Computed values

bare tetragonal SrTiO3(001), TiO2-ended, ordered monolayer of the sulfonic acid C4H10O3S (R-SO3H → RSO3* + H*, R = butyl, H* on a surface anion), packing density 3.3 molecules/nm², 1 per supercell by BEEF-vdW on rev-vdW-DF2 geometries (remark: not checked against measurements) => energy change per molecule on reaction of the gas with the uncoated surface (negative if energy is released) -2.59 eV
bare monoclinic ZrO2(-111), ordered monolayer of the phosphonic acid C12H24F3O3P (R-PO(OH)2 → RPO3H* + H*, R = 12,12,12-trifluorododecyl, H* on a surface anion), 4.51 molecules per nm², 2 per cell by optB88-vdW on rev-vdW-DF2 geometries (remark: not checked against measurements; a proton has passed between the heads, so the equation gives their average form) => energy change per molecule on reaction of the gas with the uncoated surface (negative if energy is released) -3.88 eV
bare Au(111) substrate, ordered monolayer of the phosphonic acid C11H26NO3P (R-PO(OH)2 → RPO3H* + ½ H2, R = 11-aminoundecyl), packing density 4.58 molecules/nm², 1 per supercell by optB88-vdW on rev-vdW-DF2 geometries (remark: not checked against measurements; without the herringbone reconstruction) => energy change per molecule on reaction of the gas with the uncoated surface (negative if energy is released) -1.92 eV
bare β-Ga2O3(010), ordered monolayer of the carboxylic acid C9H18O2 (R-COOH → RCOO* + H*, R = octyl, H* on a surface anion), packing density 4.37 molecules/nm², 3 per supercell by r2SCAN+rVV10 on rev-vdW-DF2 geometries (remark: not checked against measurements; the uncoated surface has a lower, rebuilt form) => energy change per molecule on reaction of the gas with the uncoated surface (negative if energy is released) -3.23 eV
pristine (10-10) face of GaN, ordered monolayer of the phosphonic acid C7H9O3P (R-PO(OH)2 → RPO3H* + H*, R = benzyl, H* on a surface anion), packing density 4.06 molecules/nm², 2 per supercell by r2SCAN+rVV10 on rev-vdW-DF2 geometries (remark: not checked against measurements; protons moved, so the layer isn't quite the equation's product) => energy change per molecule on reaction of the gas with the uncoated surface (negative if energy is released) -4.95 eV
uncoated rutile-phase SnO2(110), ordered monolayer of the phosphonic acid C6H6F9O3P (R-PO(OH)2 → RPO3H* + H*, R = 1H,1H,2H,2H-perfluorohexyl, H* on a surface anion), packing density 3.11 molecules/nm², 2 per supercell by r2SCAN+rVV10 on rev-vdW-DF2 geometries (remark: not checked against measurements; sensitive to the slab's thickness; a proton has passed between the heads, so the equation gives their average form) => energy change per molecule on reaction of the gas with the uncoated surface (negative if energy is released) -4.17 eV
clean α-Al2O3(1-102) surface, ordered monolayer of the alcohol C12H26O (R-OH → RO* + H*, R = dodecyl, H* on a surface anion), packing density 4.11 molecules/nm², 1 per supercell by BEEF-vdW on rev-vdW-DF2 geometries (remark: not checked against measurements) => energy change per molecule on reaction of the gas with the uncoated surface (negative if energy is released) -2.20 eV